tetragonal zirconium titanium silicide (Zr$_2$TiSi$_2$) in P4/mbm, #127, (100) surface, 6.8 Å thick | GAM | work function Φ 3.39 eV